With PET-OMAD-S (machine-learned potential), we obtain for Y$_4$Sn$_2$N (I4/mmm) a lowest optical phonon at the zone centre (negative if imaginary) of 84.66 cm⁻¹.

With PET-OMAD-S (machine-learned potential), we obtain for Sn$_2$BO$_3$Br (P321) a lowest optical phonon at the zone centre (negative if imaginary) of 70.72 cm⁻¹, a mean lattice thermal conductivity at 300 K of 0.916 W/(m K), a lattice thermal conductivity across the c axis at 300 K of 0.998 W/(m K), a lattice thermal conductivity along the c axis at 300 K of 0.752 W/(m K) and a mean lattice thermal conductivity at 300 K with a single isotope of each element of 0.930 W/(m K).

With LC-ωPBE, we obtain for CsRbPdH4 (Pmmm) a lowest optical phonon at the zone centre (negative if imaginary) of 49.21 cm⁻¹.

With PBEsol, we obtain for Rb$_2$LiRhF$_6$ (Fm-3m) a lowest optical phonon at the zone centre (negative if imaginary) of 96.29 cm⁻¹.